Calculated properties

optB88-vdW run on Al2 Fe7 in P3̄m1, biaxial ε∥ = +2.4%, (0001) plane finished: N(E) within ~0.2 eV of EF = 0.780 states/eV per atom, spin polarisation near the Fermi level = -23.84 %, maximum local spin moment = 2.399 μB
r2SCAN run on Au2 Ga1 Ni1 in P4/mmm finished: N(E) within ~0.2 eV of EF = 0.454 states/eV per atom, average electron speed at the Fermi level = 5.312 10⁵ m/s, G_Hill = 32.12 GPa, Hill-averaged Young's modulus = 90.28 GPa, elastic constant C11 = 215.0 GPa, elastic constant C12 = 111.0 GPa
HSE06 run on Ag3 Ga1 La2 in Cm finished: N(E) within ~0.2 eV of EF = 0.575 states/eV per atom
PBEsol run on Pd2 Pt1 Sc1 in P4/mmm, 5 GPa finished: N(E) within ~0.2 eV of EF = 0.742 states/eV per atom, average electron speed at the Fermi level = 3.644 10⁵ m/s
r2SCAN run on Al2 Sr1 Zn2 in I4/mmm finished: N(E) within ~0.2 eV of EF = 0.342 states/eV per atom, Drude ħω_p (rms average over x, y and z) = 6.011 eV, intraband plasma energy for polarisation parallel to the basal plane = 6.220 eV, intraband plasma energy for polarisation parallel to the c axis = 5.571 eV, directionally averaged resistivity–mean free path product = 12.68 10⁻¹⁶ Ω m², basal-plane resistivity scaling figure of merit (ρ0λ) = 11.81 10⁻¹⁶ Ω m²
HSE06 run on N1 Sc1 Ti1 in P3m1, with the lattice vectors of ScZrN finished: N(E) within ~0.2 eV of EF = 0.597 states/eV per atom, average electron speed at the Fermi level = 3.323 10⁵ m/s
BLYP run on Au5 Ti1 in Cmmm, 15 GPa finished: N(E) within ~0.2 eV of EF = 0.703 states/eV per atom, spin polarisation near the Fermi level = 25.88 %, maximum local spin moment = 0.518 μB
r2SCAN run on Ti3B2 in P4/mbm, on the lattice of V3B2 finished: N(E) within ~0.2 eV of EF = 0.908 states/eV per atom
PBEsol run on Mg2WCu3 in P4/mmm finished: N(E) within ~0.2 eV of EF = 0.412 states/eV per atom, Drude ħω_p (rms average over x, y and z) = 6.211 eV, intraband plasma energy for polarisation parallel to the basal plane = 6.706 eV, intraband plasma energy for polarisation parallel to the c axis = 5.078 eV, directionally averaged resistivity–mean free path product = 9.478 10⁻¹⁶ Ω m², basal-plane resistivity scaling figure of merit (ρ0λ) = 8.737 10⁻¹⁶ Ω m²
LDA run on Nb1 Pt1 in P4/mmm finished: N(E) within ~0.2 eV of EF = 0.606 states/eV per atom, average electron speed at the Fermi level = 6.110 10⁵ m/s
HSE06 run on Al1 Au2 in C2/m finished: N(E) within ~0.2 eV of EF = 0.214 states/eV per atom
HSE06 run on In1 V2 in I4/mmm finished: N(E) within ~0.2 eV of EF = 0.398 states/eV per atom, average electron speed at the Fermi level = 6.239 10⁵ m/s